DFT (PBEsol) run on a 4-atom Ni cluster on bare tetragonal W2N(001), of the β-Mo2N type, unreacted with the surface (remark: the same calculation in r2SCAN+rVV10 missed its lab check; rests on an intact structure that is metastable against reacting with the surface; the surface is metastable, as it has a lower form) finished: energy of the heaped or upright form less the flat-lying form = 1.90 eV
r²SCAN+rVV10 run on otherwise unpassivated Si(001)-(2×1), reaction GeH3* → GeH2* + H* (decomposition of an adsorbed fragment; the group's H moves to a surface Si atom that is bonded to its site, and its Ge atom bonds to a surface Si atom that is bonded to its site) at neighbouring atoms of two dimers in one row (Si-GeH3 and Si-H), 2.36 nm² surface cell (remark: a state with two lone dangling bonds may have a lower, spin-polarized form; the path was followed in a higher electronic state) finished: zero-point vibrational contribution to the energy of reaction = 0.01 eV
transition-state theory on RPBE//r²SCAN+rVV10 run on OH-terminated α-cristobalite SiO2(101) (4.9 single silanols/nm²), etch step (*O)3Si(OH) + HF(g) → (*O)3SiF + H2O(g) (HF replacing OH, with a neighbouring group of the surface as the proton's relay), 1.63 nm² surface cell (remark: r2SCAN+rVV10 missed its lab check on barriers) finished: log10 of the rate per empty site in s⁻¹ for gas-phase reactant at 1 Torr crossing the barrier at 25 °C = -29.1, log10 of the rate per empty site in s⁻¹ for gas-phase reactant at 1 Torr crossing the barrier at 250 °C = -16.0, log10 of the rate per empty site in s⁻¹ for gas-phase reactant at 1 Torr crossing the barrier at 600 °C = -9.1, log10 k_ads→TS (s⁻¹) at 25 °C, adsorbed state as reactant = -24.7, log10 k_ads→TS (s⁻¹) at 250 °C, adsorbed state as reactant = -9.1, log10 k_ads→TS (s⁻¹) at 600 °C, adsorbed state as reactant = -0.8
r²SCAN+rVV10 run on polar orthorhombic ZrO2 (space group 29) with cation-site Al at 18.8% and compensating O vacancies on 4.69% of the O sublattice, σ = 0, Zr26Al6O61 SQS (one configuration), monodomain, direction 1 = longest axis, direction 3 = +P defined from the fluorite structure (remark: not checked against measurements; the polar phase is strongly distorted; functionals disagree widely) finished: piezoelectric stress coefficient e33 = -0.57 C/m²
HSE06-D3(BJ)//r²SCAN+rVV10 run on β-Si3N4(0001) with 6.0 NH2 and 6.0 NH per nm², reaction N-H* + HfCp(NMe2)3 → N-Hf(C5H5)(NMe2)2* + HNMe2 (first ligand exchange), 1.50 nm² cell (remark: r2SCAN+rVV10 missed its lab check on barriers) finished: barrier height referenced to the adsorbed state = 1.16 eV, transition-state energy relative to the separated reactants = 0.23 eV, reverse activation barrier measured from the adsorbed final state = 0.30 eV
LAK ΔSCF on r²SCAN geometries run on amorphous indium gallium zinc oxide with an atomic ratio of In:Ga:Zn = 4:2:3, O atom (neighbours Zn at 2.01 Å (which has 5 O), In at 2.11 Å (5 O), In at 2.12 Å (5 O), Ga at 2.15 Å (5 O); 2.77 Å from the defect) at an O vacancy (charge +2; the missing O was bonded to 2 In and 1 Ga; nearest metals In at 2.3 Å, In at 2.3 Å, Ga at 2.4 Å, Zn at 2.6 Å and Zn at 3.4 Å) (remark: not checked against measurements; a learned potential made the glass; without the cell's charged background, about 0.2 eV higher per unit of positive charge) finished: ΔBE(O 1s) relative to the O mean in the defect-free film = 0.26 eV
r²SCAN with semicore states run on InGaZnO4 (amorphous), Zn atom (bonded to 4 O at 1.94 to 2.02 Å), undefected host, quenched structure no. 7 (remark: such values missed their lab check; a learned potential made the glass) finished: QCC C_Q for Zn-67 = -12.2 MHz
HSEsol run on α-Al2O3, complex of substitutional C on the Al site and substitutional C on the Al site (CAl–CAl), lowest-energy structure taken separately for each charge (remark: not checked against measurements) finished: relaxation volume ΔV_rel of the +3 charge state, Fermi energy at the valence band edge = 4.6 Å^3, relaxation volume in charge state +3 with the Fermi level at the conduction band minimum = 28.4 Å^3